Calculated properties

* zinc nickel oxide (ZnNi₂O₄) (space group Imma): GGA-PBEsol distance from oxygen to the furthest atom in its first coordination sphere 2.023 Å
* BiInSe3, sheet: r²SCAN calculated minimum direct energy gap 0.887 eV